First-principles data

## tetragonal Cd2Pb3S5 in I4/mmm, no. 139
HISS+SOC results
V/N: 23.9 Å^3/atom

## RhSb2 in P21/c
PET-MAD-S 1.6 (machine-learned potential) results
enthalpy of formation: -0.51 eV atom⁻¹